a-Si0.95Al0.05O1.975
functional: r2SCAN meta-GGA
remark: a learned potential made the glass
formation energy: -2.914 eV/atom

a-SiO2-MgO-Al2O3 (28.9 mol% MgO and 11.1 mol% Al2O3, balance SiO2)
functional: a learned potential
mass density: 2.499 g/cm³
total atomic number density: 74.79 atoms/nm³
average cation coordination number: 4.23

amorphous Zr50Ti33W17 oxide
functional: r2SCAN meta-GGA
remark: a learned potential made the glass
ε_s: 24.0

a-TiO2-PbO (49 mol% PbO, balance TiO2)
functional: r2SCAN meta-GGA
remark: a learned potential made the glass
ε_s: 25.4

a-B8C92 (2.444 g/cm3)
functional: r2SCAN+rVV10
remark: a learned potential made the glass
CN_avg: 3.22
average bond length: 1.473 Å
formation energy: 0.582 eV/atom
calculated pressure: -0.0055 GPa

B40Mo54W6 amorphous alloy
functional: r2SCAN meta-GGA
remark: a learned potential made the glass
mass density: 9.306 g/cm³
average bond length: 2.581 Å
formation energy: -0.0749 eV/atom

amorphous La50Pb50 oxide
functional: r2SCAN+rVV10
remark: a learned potential made the glass
mass density: 7.102 g/cm³
elastic modulus (E): 43.9 GPa
average cation coordination number: 4.80
average bond length: 2.385 Å
formation energy: -2.52 eV/atom

a-Ag5Ge17S28Se50
functional: r2SCAN+rVV10
remark: a learned potential made the glass
mass density: 3.910 g/cm³
elastic modulus (E): 15.7 GPa
CN_avg: 2.53
average bond length: 2.353 Å
formation energy: -0.0701 eV/atom

a-Ti0.87Bi0.08Zr0.05O1.96
functional: r2SCAN+rVV10
remark: a learned potential made the glass
mass density: 4.542 g/cm³
elastic modulus (E): 121 GPa
average cation coordination number: 5.74
average bond length: 1.990 Å
formation energy: -3.19 eV/atom

a-Si0.94La0.06OxNy (N/(N+O) = 0.35)
functional: r2SCAN+rVV10
remark: a learned potential made the glass
mass density: 2.803 g/cm³
elastic modulus (E): 117 GPa
average cation coordination number: 4.15
average bond length: 1.756 Å
formation energy: -2.22 eV/atom

amorphous Zn54Ge20W20In6 oxide
functional: r2SCAN with HSE06's shift
remark: a learned potential made the glass
computed Tauc gap: 3.95 eV
n at 633 nm: 1.924

a-As13Sb56Te31
functional: r2SCAN+rVV10
remark: a learned potential made the glass
mass density: 5.997 g/cm³
elastic modulus (E): 26.3 GPa
CN_avg: 2.89
average bond length: 2.853 Å
formation energy: 0.0743 eV/atom

amorphous Si59.5Al40.5 oxide
functional: r2SCAN meta-GGA
remark: a learned potential made the glass
formation energy: -2.956 eV/atom

a-Si0.77B0.23OxNy (N/(N+O) = 0.47)
functional: r2SCAN with HSE06's shift
remark: a learned potential made the glass
computed Tauc gap: 5.15 eV
n at 633 nm: 1.707

a-As0.2Se0.4S0.4
functional: r2SCAN meta-GGA
remark: a learned potential made the glass
ε_s: 8.21

amorphous Ge20Te45Se35
functional: r2SCAN with HSE06's shift
remark: a learned potential made the glass
n at 1550 nm: 3.344

amorphous Fe55B35Ta10
functional: r2SCAN meta-GGA
remark: a learned potential made the glass
mass density: 8.633 g/cm³
average bond length: 2.421 Å
formation energy: -0.0595 eV/atom

amorphous Zr68La32 oxynitride with 15% N
functional: r2SCAN meta-GGA
remark: a learned potential made the glass
ε_s: 26.3

a-Sb40Se46Te14
functional: r2SCAN with HSE06's shift
remark: a learned potential made the glass
n at 1550 nm: 3.605

amorphous Si76Y24 oxynitride with 8% N
functional: r2SCAN+rVV10
remark: a learned potential made the glass
mass density: 3.117 g/cm³
elastic modulus (E): 78.4 GPa
average cation coordination number: 4.53
average bond length: 1.866 Å
formation energy: -2.97 eV/atom

a-As27Ge7Te66
functional: r2SCAN+D3
remark: a learned potential made the glass
formation energy: 0.100 eV/atom

a-SiO2-Ta2O5 (33.3 mol% Ta2O5, balance SiO2)
functional: r2SCAN meta-GGA
remark: a learned potential made the glass
ε_s: 8.85

a-Ge50Sb15Sn5Te30
functional: r2SCAN with HSE06's shift
remark: a learned potential made the glass
n at 1550 nm: 5.081

a-ZnO-GeO2-WO3-In2O3 (24.7 mol% GeO2, 20.6 mol% WO3 and 3.1 mol% In2O3, balance ZnO)
functional: r2SCAN with HSE06's shift
remark: a learned potential made the glass
computed Tauc gap: 4.01 eV
n at 633 nm: 1.912